Simulation summary

## Ge vacancy near the Al2O3/Ge(001) interface, 4.7 Å into the Ge from interface 1, the upper (001) face of Ge against Al2O3, at a site bonded to 4 Ge
HSE06 results
remark: one site in one model; this method missed its lab check
Fermi contact coupling of 73Ge at the atom carrying the most spin, charge state +1: -147.4 MHz

## regular Ge-Ge bond with an added F atom near the nitrided GeO2/Ge(001) interface, 1.1 Å into the Ge from interface 2
HSE06 results
remark: one site in one model; this method missed its lab check
Fermi contact coupling of 73Ge at the atom carrying the most spin, charge state 0: -419.7 MHz